Simulation summary

an isolated pair of neutral Xe and Tl atoms, lowest electronic state found, relative to the separate atoms / scalar-relativistic r2SCAN (remark: not checked against measurements; lacks spin-orbit coupling, which matters here) / pair interaction energy at an interatomic distance of 2 Å 9.616 eV / pair interaction energy at an interatomic distance of 2.2 Å 4.989 eV / pair interaction energy at an interatomic distance of 2.4 Å 2.555 eV / pair interaction energy at an interatomic distance of 2.6 Å 1.261 eV / pair interaction energy at an interatomic distance of 2.8 Å 0.579 eV / pair interaction energy at an interatomic distance of 3 Å 0.228 eV
nickel–zinc neutral-atom pair in isolation, pair energy minus the sum of the isolated-atom energies, lowest state found / scalar-relativistic ωB97M-V (remark: not checked against measurements) / pair interaction energy at an interatomic distance of 1.2 Å 35.42 eV / pair interaction energy at an interatomic distance of 1.3 Å 22.15 eV / pair interaction energy at an interatomic distance of 1.4 Å 13.73 eV / pair interaction energy at an interatomic distance of 1.5 Å 8.485 eV / pair interaction energy at an interatomic distance of 1.6 Å 5.207 eV / pair interaction energy at an interatomic distance of 1.8 Å 1.719 eV
boron–tin neutral-atom pair in isolation, pair energy minus the sum of the isolated-atom energies, lowest state found / scalar-relativistic LDA (remark: not checked against measurements) / pair interaction energy at an interatomic distance of 0.4 Å 988.4 eV / pair interaction energy at an interatomic distance of 0.45 Å 731.8 eV / pair interaction energy at an interatomic distance of 0.5 Å 551.9 eV / pair interaction energy at an interatomic distance of 0.6 Å 316.5 eV / pair interaction energy at an interatomic distance of 0.7 Å 185.0 eV / pair interaction energy at an interatomic distance of 0.8 Å 111.8 eV
an isolated pair of neutral Be and Mn atoms, lowest electronic state found, relative to the separate atoms / scalar-relativistic r2SCAN (remark: not checked against measurements) / pair interaction energy at an interatomic distance of 0.1 Å 7329.2 eV / pair interaction energy at an interatomic distance of 0.125 Å 5144.0 eV / pair interaction energy at an interatomic distance of 0.15 Å 3788.3 eV / pair interaction energy at an interatomic distance of 0.2 Å 2222.6 eV / pair interaction energy at an interatomic distance of 0.25 Å 1384.6 eV / pair interaction energy at an interatomic distance of 0.3 Å 904.0 eV
an isolated pair of neutral Cl and Cu atoms, lowest electronic state found, relative to the separate atoms / scalar-relativistic CCSD(T) (remark: not checked against measurements) / pair interaction energy at an interatomic distance of 1.1 Å 37.11 eV / pair interaction energy at an interatomic distance of 1.2 Å 22.46 eV / pair interaction energy at an interatomic distance of 1.3 Å 12.74 eV / pair interaction energy at an interatomic distance of 1.4 Å 6.310 eV / pair interaction energy at an interatomic distance of 1.5 Å 2.139 eV / pair interaction energy at an interatomic distance of 1.6 Å -0.499 eV
tin–gold neutral-atom pair in isolation, pair energy minus the sum of the isolated-atom energies, lowest state found / scalar-relativistic PBE0 (remark: not checked against measurements) / pair interaction energy at an interatomic distance of 0.4 Å 8575.2 eV / pair interaction energy at an interatomic distance of 0.45 Å 5977.8 eV / pair interaction energy at an interatomic distance of 0.5 Å 4313.6 eV / pair interaction energy at an interatomic distance of 0.6 Å 2408.6 eV / pair interaction energy at an interatomic distance of 0.7 Å 1390.7 eV / pair interaction energy at an interatomic distance of 0.8 Å 825.5 eV
aluminum–cobalt neutral-atom pair in isolation, pair energy minus the sum of the isolated-atom energies, lowest state found / scalar-relativistic PBE0 (remark: not checked against measurements) / pair interaction energy at an interatomic distance of 0.45 Å 950.1 eV / pair interaction energy at an interatomic distance of 0.5 Å 699.8 eV / pair interaction energy at an interatomic distance of 0.6 Å 403.4 eV / pair interaction energy at an interatomic distance of 0.7 Å 245.5 eV / pair interaction energy at an interatomic distance of 0.8 Å 147.9 eV / pair interaction energy at an interatomic distance of 0.9 Å 88.16 eV
cobalt–selenium neutral-atom pair in isolation, pair energy minus the sum of the isolated-atom energies, lowest state found / scalar-relativistic MP2 (remark: not checked against measurements) / pair interaction energy at an interatomic distance of 1.4 Å 11.95 eV / pair interaction energy at an interatomic distance of 1.5 Å 5.801 eV / pair interaction energy at an interatomic distance of 1.6 Å 2.491 eV
argon–technetium neutral-atom pair in isolation, pair energy minus the sum of the isolated-atom energies, lowest state found / scalar-relativistic ωB97M-V (remark: not checked against measurements) / pair interaction energy at an interatomic distance of 0.25 Å 8301.0 eV / pair interaction energy at an interatomic distance of 0.3 Å 5493.3 eV / pair interaction energy at an interatomic distance of 0.35 Å 3824.5 eV / pair interaction energy at an interatomic distance of 0.4 Å 2659.8 eV / pair interaction energy at an interatomic distance of 0.45 Å 1901.2 eV / pair interaction energy at an interatomic distance of 0.5 Å 1401.3 eV
an isolated pair of neutral Ga and Sn atoms, lowest electronic state found, relative to the separate atoms / scalar-relativistic ωB97M-V (remark: not checked against measurements) / pair interaction energy at an interatomic distance of 2.2 Å -0.878 eV / pair interaction energy at an interatomic distance of 2.4 Å -1.643 eV
an isolated pair of neutral In and Te atoms, lowest electronic state found, relative to the separate atoms / scalar-relativistic r2SCAN (remark: not checked against measurements) / pair interaction energy at an interatomic distance of 0.35 Å 9382.0 eV / pair interaction energy at an interatomic distance of 0.4 Å 6540.8 eV / pair interaction energy at an interatomic distance of 0.45 Å 4754.0 eV / pair interaction energy at an interatomic distance of 0.5 Å 3533.0 eV / pair interaction energy at an interatomic distance of 0.6 Å 2004.9 eV / pair interaction energy at an interatomic distance of 0.7 Å 1168.8 eV
an isolated pair of neutral In and Sn atoms, lowest electronic state found, relative to the separate atoms / scalar-relativistic CCSD(T) (remark: not checked against measurements) / pair interaction energy at an interatomic distance of 1.6 Å 20.60 eV / pair interaction energy at an interatomic distance of 1.8 Å 8.375 eV / pair interaction energy at an interatomic distance of 2 Å 2.833 eV / pair interaction energy at an interatomic distance of 2.2 Å 0.249 eV / pair interaction energy at an interatomic distance of 2.4 Å -1.169 eV
lanthanum–tantalum neutral-atom pair in isolation, pair energy minus the sum of the isolated-atom energies, lowest state found / scalar-relativistic PBE0 (remark: not checked against measurements; lacks spin-orbit coupling, which matters here) / pair interaction energy at an interatomic distance of 1.8 Å 4.613 eV / pair interaction energy at an interatomic distance of 2 Å -0.768 eV / pair interaction energy at an interatomic distance of 2.2 Å -2.747 eV
fluorine–manganese neutral-atom pair in isolation, pair energy minus the sum of the isolated-atom energies, lowest state found / scalar-relativistic PBE0 (remark: not checked against measurements) / pair interaction energy at an interatomic distance of 1.5 Å -2.756 eV
an isolated pair of neutral Li and K atoms, lowest electronic state found, relative to the separate atoms / scalar-relativistic LDA (remark: not checked against measurements) / pair interaction energy at an interatomic distance of 0.6 Å 115.3 eV / pair interaction energy at an interatomic distance of 0.7 Å 77.28 eV / pair interaction energy at an interatomic distance of 0.8 Å 53.35 eV / pair interaction energy at an interatomic distance of 0.9 Å 36.82 eV / pair interaction energy at an interatomic distance of 1 Å 25.15 eV / pair interaction energy at an interatomic distance of 1.1 Å 17.07 eV
phosphorus–cesium neutral-atom pair in isolation, pair energy minus the sum of the isolated-atom energies, lowest state found / scalar-relativistic LDA (remark: not checked against measurements) / pair interaction energy at an interatomic distance of 0.6 Å 879.5 eV / pair interaction energy at an interatomic distance of 0.7 Å 532.3 eV / pair interaction energy at an interatomic distance of 0.8 Å 337.8 eV / pair interaction energy at an interatomic distance of 0.9 Å 226.9 eV / pair interaction energy at an interatomic distance of 1 Å 157.9 eV / pair interaction energy at an interatomic distance of 1.1 Å 108.9 eV
silicon–iridium neutral-atom pair in isolation, pair energy minus the sum of the isolated-atom energies, lowest state found / scalar-relativistic r2SCAN (remark: not checked against measurements; lacks spin-orbit coupling, which matters here) / pair interaction energy at an interatomic distance of 1.5 Å 6.117 eV / pair interaction energy at an interatomic distance of 1.6 Å 1.399 eV / pair interaction energy at an interatomic distance of 1.8 Å -3.582 eV / pair interaction energy at an interatomic distance of 2 Å -5.158 eV
an isolated pair of neutral P and Sn atoms, lowest electronic state found, relative to the separate atoms / scalar-relativistic PBE0 (remark: not checked against measurements) / pair interaction energy at an interatomic distance of 1.2 Å 50.87 eV / pair interaction energy at an interatomic distance of 1.3 Å 33.57 eV / pair interaction energy at an interatomic distance of 1.4 Å 21.62 eV / pair interaction energy at an interatomic distance of 1.5 Å 13.26 eV / pair interaction energy at an interatomic distance of 1.6 Å 7.439 eV / pair interaction energy at an interatomic distance of 1.8 Å 0.826 eV
gallium–ruthenium neutral-atom pair in isolation, pair energy minus the sum of the isolated-atom energies, lowest state found / scalar-relativistic Hartree-Fock (remark: not checked against measurements) / pair interaction energy at an interatomic distance of 0.7 Å 614.3 eV / pair interaction energy at an interatomic distance of 0.8 Å 368.3 eV / pair interaction energy at an interatomic distance of 0.9 Å 231.0 eV / pair interaction energy at an interatomic distance of 1 Å 147.7 eV / pair interaction energy at an interatomic distance of 1.1 Å 95.39 eV / pair interaction energy at an interatomic distance of 1.2 Å 62.34 eV
cesium–lanthanum neutral-atom pair in isolation, pair energy minus the sum of the isolated-atom energies, lowest state found / scalar-relativistic Hartree-Fock (remark: not checked against measurements) / pair interaction energy at an interatomic distance of 1.4 Å 99.16 eV / pair interaction energy at an interatomic distance of 1.5 Å 72.66 eV / pair interaction energy at an interatomic distance of 1.6 Å 53.35 eV / pair interaction energy at an interatomic distance of 1.8 Å 28.87 eV / pair interaction energy at an interatomic distance of 2 Å 15.91 eV / pair interaction energy at an interatomic distance of 2.2 Å 8.759 eV
aluminum–zirconium neutral-atom pair in isolation, pair energy minus the sum of the isolated-atom energies, lowest state found / scalar-relativistic LDA (remark: not checked against measurements) / pair interaction energy at an interatomic distance of 1.1 Å 68.48 eV / pair interaction energy at an interatomic distance of 1.2 Å 44.51 eV / pair interaction energy at an interatomic distance of 1.3 Å 28.73 eV / pair interaction energy at an interatomic distance of 1.4 Å 18.50 eV / pair interaction energy at an interatomic distance of 1.5 Å 11.63 eV / pair interaction energy at an interatomic distance of 1.6 Å 7.027 eV
potassium–rhodium neutral-atom pair in isolation, pair energy minus the sum of the isolated-atom energies, lowest state found / scalar-relativistic r2SCAN (remark: not checked against measurements) / pair interaction energy at an interatomic distance of 2 Å -0.181 eV / pair interaction energy at an interatomic distance of 2.2 Å -0.682 eV
an isolated pair of neutral Tc atoms, lowest electronic state found, relative to the separate atoms / scalar-relativistic r2SCAN (remark: not checked against measurements) / pair interaction energy at an interatomic distance of 0.3 Å 10920.6 eV / pair interaction energy at an interatomic distance of 0.35 Å 7470.9 eV / pair interaction energy at an interatomic distance of 0.4 Å 5238.8 eV / pair interaction energy at an interatomic distance of 0.45 Å 3679.7 eV / pair interaction energy at an interatomic distance of 0.5 Å 2667.6 eV / pair interaction energy at an interatomic distance of 0.6 Å 1511.8 eV
cadmium–indium neutral-atom pair in isolation, pair energy minus the sum of the isolated-atom energies, lowest state found / scalar-relativistic CCSD(T) (remark: not checked against measurements) / pair interaction energy at an interatomic distance of 2.8 Å -0.127 eV